First-principles data

| Formula | Space group | Case | Method | Result |
|---|---|---|---|---|
| Mg7AlTi16O32 | P-43m | - | r2SCAN meta-GGA | ρ<sub>calc</sub> 4.06 g/cm³; energy relative to competing phases 12 meV per atom; E<sub>coh</sub> per atom 6.35 eV per atom |
| Ga<sub>4</sub>ZnSe<sub>5</sub> | P3m1, no. 156 | - | HSE06+D3 | ΔE<sub>f</sub> -0.64 eV per atom |
| AlSiS<sub>3</sub> | Cmc2<sub>1</sub>, no. 36 | - | HSE06+D3 | computed electronic band gap 3.39 eV |
| TiCoB4 | Pbam | - | r2SCAN meta-GGA | ρ<sub>calc</sub> 5.17 g/cm³; energy relative to competing phases 121 meV per atom; E<sub>coh</sub> per atom 6.23 eV per atom; DOS at E<sub>F</sub> 0.36 per eV per atom |
| Li5Be2Si2 | P-3m1 | - | r2SCAN meta-GGA | computed electronic band gap 0.00 eV |
| Co<sub>2</sub>CdBa<sub>3</sub>O<sub>6</sub> | C2, no. 5 | temperature: 300 | Boltzmann equation in r2SCAN+U | mean relative phonon linewidth at 300 K (BTE, r2SCAN+U) 4.00 %; coherence fraction κ<sub>C</sub>/κ<sub>L</sub> at 300 K (r2SCAN+U, BTE) 16.00 % |
| AlLaN<sub>2</sub> | P2<sub>1</sub>/c, no. 14 | - | HSEsol | computed electronic band gap 3.55 eV |
| Os<sub>2</sub>ThP<sub>2</sub> | P3<sub>2</sub>21, no. 154 | - | r2SCAN meta-GGA | average volume per atom 18.0 Å³/atom |
| Ti<sub>4</sub>Hg<sub>2</sub>BiAgO<sub>12</sub> | Immm, no. 71 | - | r2SCAN+rVV10 | shear modulus 83 GPa; Young's modulus of elasticity 221 GPa |
| BiAlMoO6 | Pna21 | - | r2SCAN+U | ρ<sub>calc</sub> 6.79 g/cm³; energy relative to competing phases 35 meV per atom |
| Bi4O4I3Cl | Amm2 | - | r2SCAN+rVV10 | shear modulus 22 GPa; Young's modulus of elasticity 54 GPa |
| LuRbF<sub>4</sub> | Pmma, no. 51 | - | r2SCAN meta-GGA | ε<sub>inf</sub> 2.09; min. optical phonon freq. (Γ point) -32 1/cm; highest Γ-point phonon frequency including LO–TO splitting 531 1/cm |
| hexagonal nickel monotelluride | - | - | r2SCAN meta-GGA | current spin polarisation (positive for majority spin) 0.00 %; ω<sub>p</sub>,min over all directions 4.67 eV; max. eigenvalue of the ω<sub>p</sub> tensor 4.96 eV; ρ × λ 12.0 10⁻¹⁶ Ω m²; best-axis ρλ product 10.9 10⁻¹⁶ Ω m²; ρ × λ (worst-case axis) 12.6 10⁻¹⁶ Ω m² |
| ZrSc<sub>3</sub>C | Pm-3m, no. 221 | - | a learned potential, on a structure that the potential relaxed and DFT didn't | MLIP-relaxed volume (no DFT relaxation) 19.56 Å³/atom; MLFF formation energy E<sub>form</sub> of the MLFF-optimised structure without DFT re-optimisation -0.104 eV per atom; energy relative to competing phases from a machine-learning potential, on a geometry optimized with the potential but not with DFT 320 meV per atom |
| Zr<sub>4</sub>MgN<sub>6</sub> | C2, no. 5 | - | HSE06 hybrid DFT | computed min. direct gap 1.88 eV; ρ<sub>calc</sub> 5.61 g/cm³ |
| Ge3P5 | C2/m | - | HSE06 hybrid DFT | average volume per atom 26.8 Å³/atom |